DFT results

| Crystal | Case | Functional | Remark | Initial-state energy relative to the isolated neutral dangling bond and gas-phase H2O [eV] |
|---|---|---|---|---|
| a Si dangling bond (backed by two Si and one O) near the interface of SiO2 on Si(001) | 1.2 Å into the Si from interface 1, total charge 0, reaction: Si• + H2O → Si-OH + H | DFT-r2SCAN | one path at one site in one model; the released atom ends up bonded, not free; an end point may not be fully relaxed; the path dips below its start; not checked against measurements | -0.32 |